Simulation summary

crystal & symmetry & method & result \\
\hline
In$_{6}$O$_{3}$N$_{2}$ & #12 & DFT (r2SCAN) & mass per unit volume 7.627 g/cm3; ⟨d$_{NN}$⟩ 2.313 Å; lattice parameter a 5.784 Å; b-axis length 10.26 Å; c-axis lattice parameter 5.719 Å; interaxial angle β in the conventional cell 101.1 deg \\
Zr5Au3 & P4/mmm & PBEsol+SOC & electronic density of states near the Fermi level (within about 0.2 eV) 0.749 states/eV per atom \\
SnSc4Te7 & P-3m1 & vdW-DF2 & volume 34.1 Å^3/atom \\
AuInS2 & P42/m & LAK & conduction-band effective mass 1.32 m_0 \\